Computed values

## Ag2Zn2Ca (No. 139)
HSE06 hybrid DFT results
remark: doubtful: it includes the strain energy of another functional's geometry
formation energy per atom: -0.16 eV per atom

## LiIrNb (No. 189)
GGA-PBEsol results
formation energy per atom: -0.19 eV per atom

## InSnAsSe (No. 156)
PET-OMAD-S+D3(BJ) (machine-learned potential) results
formation energy per atom: -0.22 eV per atom

## SnCuAuMg (No. 216)
HSE06 hybrid DFT results
formation energy per atom: -0.18 eV per atom

## In5Ga2As7 (I-4m2)
PET-OMAD-S (machine-learned potential) results
formation energy per atom: -0.22 eV per atom

## PbGeCl2I2 (No. 2)
DFT-LDA results
remark: doubtful: it includes the strain energy of another functional's geometry
formation energy per atom: -0.92 eV per atom

## InScS2 (No. 166)
HSE06 hybrid DFT results
formation energy per atom: -1.44 eV per atom

## Pb2Cd4SSe5 (No. 156)
GGA-PBEsol results
formation energy per atom: -0.47 eV per atom

## FePd2Cu (P4/mmm)
rev-vdW-DF2 results
formation energy per atom: -0.08 eV per atom

## ZrTi3Au4Al4 (C2/m)
PET-OMat-S (machine-learned potential) results
formation energy per atom: -0.55 eV per atom

## W2Nb2GeSi7 (P4mm)
optB86b-vdW results
formation energy per atom: -0.34 eV per atom

## CsRbLi2Hg2Se4 (Cmm2)
r2SCAN meta-GGA results
formation energy per atom: -1.03 eV per atom

## TiVCN (No. 166)
HSE06 hybrid DFT results
remark: doubtful: it includes the strain energy of another functional's geometry
formation energy per atom: -1.14 eV per atom

## Pb4SeTe3 (No. 65)
GGA-PBEsol results
formation energy per atom: -0.41 eV per atom

## Zn3MnO4 (No. 215)
r2SCAN+rVV10 results
formation energy per atom: -1.71 eV per atom

## GaTi4C2S (No. 187)
r2SCAN+rVV10 results
formation energy per atom: -1.20 eV per atom